First-principles data

HfZrO4 (HZO) [Pc, monoclinic], N_O, chemically ordered alloy, most stable configuration at every charge state; HSE06 hybrid DFT (remark: not checked against measurements); lowest principal value of the force dipole tensor at defect charge q = +1, Fermi level at the top of the valence band (positive when it dilates the crystal) 1.3 eV; P_2 (principal elastic dipole components ordered P_1 ≤ P_2 ≤ P_3, positive = expansive), q = +1, E_F = E_VBM 8.0 eV; most positive principal value of the elastic dipole tensor for charge state +1, Fermi level pinned at the VBM (positive for an expansive defect) 11.0 eV
body-centered cubic molybdenum, (Re_Mo + V_Mo) complex, ground-state configuration along the migration path; DFT (PBEsol) (remark: a rival form or path lies close; this method missed its lab check); P_min, lowest principal value of the elastic dipole tensor P_ij (P > 0 for expansion) -11.8 eV; middle principal value of the elastic dipole tensor P_ij (positive = expands the crystal) -11.8 eV; P_1 (elastic dipole principal values ordered P_1 ≥ P_2 ≥ P_3, positive for dilatation of the crystal) -10.9 eV
monoclinic hafnia [P21/c, monoclinic], Ni_Hf, most stable geometry for each charge state; HSE06 hybrid DFT (remark: the supercell may bias an open shell's anisotropy; not checked against measurements); lowest principal value of the force dipole tensor at defect charge q = -2, Fermi level at the top of the valence band (positive when it dilates the crystal) -3.5 eV; P_2 (principal elastic dipole components ordered P_1 ≤ P_2 ≤ P_3, positive = expansive), q = -2, E_F = E_VBM -0.6 eV; most positive principal value of the elastic dipole tensor for charge state -2, Fermi level pinned at the VBM (positive for an expansive defect) 7.8 eV
monoclinic ZrO2 [P21/c], interstitial Ti, in the lowest form on its migration path; r2SCAN meta-GGA (remark: a rival form or path lies close; not checked against measurements); lowest principal value of the force dipole tensor at defect charge q = +4, Fermi level at the top of the valence band (positive when it dilates the crystal) 3.1 eV; P_2 (principal elastic dipole components ordered P_1 ≤ P_2 ≤ P_3, positive = expansive), q = +4, E_F = E_VBM 16.2 eV; most positive principal value of the elastic dipole tensor for charge state +4, Fermi level pinned at the VBM (positive for an expansive defect) 27.5 eV
low quartz (silica), (F_O + P_Si) complex, most stable geometry for each charge state; DD-r2SCAN (remark: not checked against measurements); lowest principal value of the force dipole tensor at defect charge q = -2, Fermi level at the top of the valence band (positive when it dilates the crystal) -5.0 eV; P_2 (principal elastic dipole components ordered P_1 ≤ P_2 ≤ P_3, positive = expansive), q = -2, E_F = E_VBM 0.2 eV; most positive principal value of the elastic dipole tensor for charge state -2, Fermi level pinned at the VBM (positive for an expansive defect) 7.9 eV
wurtzite aluminum nitride [P63mc, hexagonal], (V_Al + V_N) complex, most stable geometry for each charge state; r2SCAN meta-GGA (remark: not checked against measurements); P_min (q = 0), lowest principal value of the elastic dipole tensor P_ij (P > 0 for expansion) 6.8 eV; median of the three elastic dipole tensor eigenvalues for the defect with charge 0 (positive when the crystal tends to expand) 11.4 eV; elastic dipole tensor, max. principal value (q = 0, > 0 for expansion) 14.2 eV
rutile tin dioxide, Y_Sn, most stable geometry for each charge state; DD-r2SCAN (remark: the supercell may bias an open shell's anisotropy; not checked against measurements); lowest principal value of the force dipole tensor at defect charge q = +1, Fermi level at the top of the valence band (positive when it dilates the crystal) 7.1 eV; P_2 (principal elastic dipole components ordered P_1 ≤ P_2 ≤ P_3, positive = expansive), q = +1, E_F = E_VBM 20.2 eV; most positive principal value of the elastic dipole tensor for charge state +1, Fermi level pinned at the VBM (positive for an expansive defect) 22.9 eV
wurtzite ZnO [P63mc], Al on Zn's site next to a vacancy of Zn, in its lowest form at each charge; DD-r2SCAN (remark: not checked against measurements); P_min (q = 0), lowest principal value of the elastic dipole tensor P_ij (P > 0 for expansion) -1.8 eV; median of the three elastic dipole tensor eigenvalues for the defect with charge 0 (positive when the crystal tends to expand) -1.5 eV; elastic dipole tensor, max. principal value (q = 0, > 0 for expansion) 0.4 eV